{"formula": "3C-carborundum", "case": "C_Si-V_Si complex, 3C polytype, charge -1, spin 3/2, about Cs symmetry, nucleus: Si with 4 C at 1.83 to 1.91 Å, 5.13 Å from the atom with the most spin", "xc": "DFT-HSE06", "remark": "the isotropic part lacks core polarization", "smallest-magnitude principal value of the ²⁹Si hyperfine tensor [MHz]": 8.33, "²⁹Si A-tensor principal component of second-largest magnitude [MHz]": 8.55, "²⁹Si A-tensor eigenvalue of greatest magnitude [MHz]": 8.77}